With r2SCAN + Landauer transport, we obtain for the bcc W(110) / 7 atomic planes of N-terminated rock-salt TiN(111) / fcc Cu(111) junction (listed from the bottom up, matched at 10:9:12 surface cells, strained by up to 2.2%, each crystal's close-packed rows turned from the last one's by 0° then 29°) (remark: this method missed its lab check on sharp joins of pure metals; an idealized interface) a resistance-area product of 11.1 fΩ m², an average reflection probability R for electrons incident from the lower W side of 90.2 %, an electron reflection coefficient R (mean), top Cu side incidence of 92.6 % and a Landauer–Büttiker conductance per unit area of 0.08229 ×10¹⁵ S/m².
With r2SCAN + Landauer transport, we obtain for the Σ9 (110) twist grain boundary in fcc Ir (remark: this method missed its lab check; may not be converged) a resistance-area product of 0.548 fΩ m², a mean electron reflectivity of 52.4 % and a Landauer–Büttiker conductance per unit area of 0.9563 ×10¹⁵ S/m².
With LAK + Landauer transport, we obtain for the asymmetric 48.9° grain boundary (1 -4 0)/(-10 -2 7) (Σ51) in bcc Mo (remark: the same calculation in r2SCAN missed its lab check) a resistance-area product of 1.07 fΩ m², a mean electron reflectivity seen from the (1 -4 0) grain of 56.5 %, a mean electron reflectivity seen from the (-10 -2 7) grain of 54.4 % and a Landauer–Büttiker conductance per unit area of 0.5202 ×10¹⁵ S/m².
Calculations on the Σ3 (112)[1-10] symmetric tilt grain boundary in CsCl-type RuAl with LAK + Landauer transport (remark: the same calculation in r2SCAN missed its lab check on pure metals' clean boundaries) yield a resistance-area product of 0.698 fΩ m², a mean electron reflectivity of 48.8 % and a Landauer–Büttiker conductance per unit area of 0.6988 ×10¹⁵ S/m².
Calculations on the asymmetric 53° grain boundary (-3 -15 1)/(-1 -15 3) in C49 ZrSi2 with PBEsol + Landauer transport (remark: the same calculation in r2SCAN missed its lab check on pure metals' clean boundaries; a lower structure may exist) yield a resistance-area product of 5.40 fΩ m², a mean electron reflectivity seen from the (-3 -15 1) grain of 60.6 %, a mean electron reflectivity seen from the (-1 -15 3) grain of 62.7 % and a Landauer–Büttiker conductance per unit area of 0.1141 ×10¹⁵ S/m².
Calculations on the (552)_1/(-1-12)_2 asymmetrical tilt boundary (Σ = 9, [1-10] axis) in f.c.c. rhodium with LAK + Landauer transport (remark: the same calculation in r2SCAN missed its lab check) yield a resistance-area product of 0.397 fΩ m², a mean electron reflectivity seen from the (552) grain of 47.5 %, a mean electron reflectivity seen from the (-1-12) grain of 48.3 % and a Landauer–Büttiker conductance per unit area of 1.205 ×10¹⁵ S/m².
Calculations on the Σ67 (776)[1-10] symmetric tilt grain boundary in bcc W with r2SCAN + Landauer transport (remark: this method missed its lab check; may not be converged) yield a resistance-area product of 1.46 fΩ m², a mean electron reflectivity of 55.2 % and a Landauer–Büttiker conductance per unit area of 0.3783 ×10¹⁵ S/m².
With r2SCAN + Landauer transport, we obtain for the Si-terminated fluorite CoSi2(111) / one sheet of graphene / Si-terminated fluorite CoSi2(111) junction (listed from the bottom up, matched at 3:7:3 surface cells, each crystal's close-packed rows turned from the last one's by 11° then 11°, the two leads aligned, taking the sheet's zigzag rows) (remark: this method missed its lab check on sharp joins of pure metals; an idealized interface) a resistance-area product of 27.3 fΩ m², a mean electron reflectivity of 95.8 % and a Landauer–Büttiker conductance per unit area of 0.03507 ×10¹⁵ S/m².
With r2SCAN + Landauer transport, we obtain for the fcc Cu(111) / I4/mmm Al4Ca(100) junction (listed from the bottom up, matched at 26:3 surface cells, strained by up to 2%, each crystal's close-packed rows turned from the last one's by 8°) (remark: this method missed its lab check on sharp joins of pure metals; an idealized interface) a resistance-area product of 2.42 fΩ m², an average reflection probability R for electrons incident from the lower Cu side of 78.2 %, an average reflection probability of electrons arriving from the overlying Al4Ca of 39.7 % and a Landauer–Büttiker conductance per unit area of 0.2434 ×10¹⁵ S/m².
With LAK + Landauer transport, we obtain for the C54 TiSi2(001) / 11.9 C atoms per nm² / C54 TiSi2(001) junction (listed from the bottom up, close-packed rows parallel, with a the shortest axis and c the longest) (remark: the same calculation in r2SCAN missed its lab check on sharp joins of pure metals; an idealized interface; a lower structure may exist) a resistance-area product of 2.47 fΩ m², a mean electron reflectivity of 57.3 % and a Landauer–Büttiker conductance per unit area of 0.2316 ×10¹⁵ S/m².
With r2SCAN + Landauer transport, we obtain for the antiphase boundary on (1 1 0) with displacement vector 1/2[1 -1 0] in L12 Al3Sc (remark: this method missed its lab check on pure metals' clean boundaries) a resistance-area product of 1.45 fΩ m², a mean electron reflectivity of 45.4 % and a Landauer–Büttiker conductance per unit area of 0.3125 ×10¹⁵ S/m².
Calculations on the fcc Cu(111) / about 10 Å of melt-quenched Ta / fcc Cu(111) junction (the lowest in energy of 3 small samples, listed from the bottom up, close-packed rows parallel, the two leads aligned) with LAK + Landauer transport (remark: the same calculation in r2SCAN missed its lab check on sharp joins of pure metals; a learned potential made the glass; the film is partly ordered) yield a resistance-area product of 2.57 fΩ m², a mean electron reflectivity of 74.1 % and a Landauer–Büttiker conductance per unit area of 0.2887 ×10¹⁵ S/m².